Computed values

r2SCAN+rVV10 run on HfTa3Te (space group P4/nmm) finished: computed band gap = 0.00 eV